DFT results

* Ta_Sn-doped Zn2SnO4 (P4122) at 12.5% site fraction, 1.5×10²¹ Ta/cm³, periodic array of neutral dopants, at the undoped r2SCAN lattice, no spin-orbit coupling: HSE06 on r2SCAN geometries (remark: not checked against measurements) center of gravity of the tantalum d level in the conduction band referenced to the valence band maximum 5.58 eV, lowest energy of the tantalum d level in the conduction band, referenced to the top of the valence band 5.17 eV, upper edge of the Ta d level in the conduction band relative to the VBM 5.88 eV, fractional occupation of the Ta d level in the conduction band 0.0 %, Ta weight (Ta d level in CB) 49 %